| Compound | Case | Method | Remark | Result |
|---|---|---|---|---|
| diffusion of C along the (10-12)[1-210] symmetric tilt GB in hcp Ru | - | PBEsol | the same calculation in r2SCAN missed its lab check | E_seg relative to the most stable bulk Ru site (negative = bound) -0.84 eV |
| Mo-site Ti paired with a neighbouring Te vacancy in free-standing ML 2H-MoTe₂ | - | HSE06 | a lower bound, as the guest's own compounds aren't counted; not checked against measurements | neutral-state formation energy at Mo-rich chemical potentials, with hexagonal close-packed titanium as the Ti source 1.18 eV; neutral-state formation energy at Te-rich chemical potentials, with hexagonal close-packed titanium as the Ti source 0.68 eV |
| the reaction Al(C2H5)2Br* → Al(C2H5)Br* + C2H5* on Al-terminated Al3Ta(110) | - | RPBE//rev-vdW-DF2 | this method puts whole depositions too far uphill | ΔE of reaction with adsorbates at infinite separation 0.00 eV |
| single gas-phase pair of neutral Na and Zn atoms | lowest electronic state found, head-on collision, vs. center-of-mass energy | scalar-relativistic Hartree-Fock | not checked against measurements | turning-point distance for a collision energy of 1 eV 2.335 angstrom; turning-point distance for a collision energy of 3 eV 1.903 angstrom; turning-point distance for a collision energy of 10 eV 1.447 angstrom; turning-point distance for a collision energy of 30 eV 1.137 angstrom; turning-point distance for a collision energy of 100 eV 0.876 angstrom; turning-point distance for a collision energy of 300 eV 0.647 angstrom |